DFT results

* α-cristobalite SiO2(101) with 4.9 single silanols per nm², C atom (in CH5AlN; bonded to 3 H and Al) of the adsorbed product of the step O-AlMe2* + NH3 → O-AlMe(NH2)* + CH4 (earlier: AlMe3 monomer binds at O-H and loses Me as CH4), coverage 0.61 per nm²: r2SCAN ΔSCF on r2SCAN+rVV10 geometries (remark: not checked against measurements; the product may have lower forms) core-level C 1s binding-energy shift (relative to C bonded to 3 H and Al in gaseous AlMe3) -0.42 eV, initial-state part of the C 1s shift (relative to C bonded to 3 H and Al in gaseous AlMe3) 0.08 eV, final-state (screening) part of the C 1s shift (relative to C bonded to 3 H and Al in gaseous AlMe3) -0.50 eV